First-principles data

compound & symmetry & theory & result \\
\hline
Co$_3$MnO$_8$ & Cmmm, No. 65 & r²SCAN & energy of formation -1.3 eV per atom \\
Ag₂CuSbO₄ & P1, no. 1 & r²SCAN+rVV10 & volume 14 Å³ per atom \\
LuFeO3 & R3c & r²SCAN+U & shear modulus 75 GPa; Young's modulus 196 GPa \\
Mn$_5$SiO$_{12}$ & Cmmm, No. 65 & r²SCAN+U & bulk modulus 261 GPa \\
Mn$_{23}$Si$_6$ & Fm-3m, No. 225 & r²SCAN & shear modulus 62 GPa; Young's modulus 155 GPa \\
Ti2Ni3Bi3 & Cm & r²SCAN+rVV10 & volume 20 Å³ per atom \\
Co$_2$Zr$_2$TaN$_5$ & Cm, No. 8 & r²SCAN+rVV10 & energy of formation -1.2 eV per atom \\
CuMg$_3$SbF$_5$ & P2$_1$, No. 4 & r²SCAN+rVV10 & volume 13 Å³ per atom \\
Ba$_{11}$Ir$_3$O$_{18}$(O$_2$)$_2$ & C222$_1$, No. 20 & HSE06 & theoretical band gap 2.1 eV \\
TiOF$_2$ & P2$_1$/c, No. 14 & r²SCAN+rVV10 & volume 11 Å³ per atom \\
Ca$_3$RhBi$_3$ & Pmn2$_1$, No. 31 & r²SCAN+rVV10 & density 7.11 g/cm³; energy above competing phases 55 meV/atom; cohesive energy 3.66 eV/atom; states at Fermi level 0.31 per eV per atom \\
Mn2NiAu & I4/mmm & r²SCAN & energy of formation -0.2 eV per atom \\